First-principles data

Formula  Space group  Method  Remark  Result
orthorhombic TbYbS3  Cmcm, No. 63  HSE06  4f moments left out  highest Yb on-site moment magnitude within atom-centered spheres 0.97 Bohr magnetons
CaPb4Te5  I4/mmm  r2SCAN+rVV10  -  V_zz at the Ca nucleus -0.26 ×10²¹ V/m²; η_Q(Ca) 0.00; magnitude of e²qQ/h at the Ca site 0.255 MHz; highest nuclear quadrupole resonance frequency of calcium 0.055 MHz
orthorhombic SrGa2Ge  Pnma, No. 62  r2SCAN  -  number of 4p electrons per germanium atom in filled states 2.8; centre of gravity of the occupied Ge 4p states with respect to the Fermi energy -3.42 eV
shandite-type Pd3Pb2S2  -  r2SCAN  -  color coordinate L* 74; a* value 0.00; b* value -1; C* value in CIELAB color space 1